DFT results

gas-phase reaction ZnMe(OEt) → ZnMe(OH) + C2H4 by ωB97M-V//PBE0-D3(BJ) (remark: not checked against measurements) → Δ_rG (298 K, 1 bar) 2 kJ/mol, Δ_rG (500 K, 1 bar) -31 kJ/mol
gas-phase reaction Ru(CO)4(N2) → Ru(CO)4 + N2 by ωB97M-V//PBE0-D3(BJ) (remark: this method missed its lab check) → Δ_rG (298 K, 1 bar) -16 kJ/mol
gas-phase reaction NbF5(PH3) → NbF5 + PH3 by ωB97M-V//PBE0-D3(BJ) (remark: not checked against measurements) → Δ_rG (298 K, 1 bar) 7 kJ/mol, Δ_rG (500 K, 1 bar) -21 kJ/mol, Δ_rG (700 K, 1 bar) -47 kJ/mol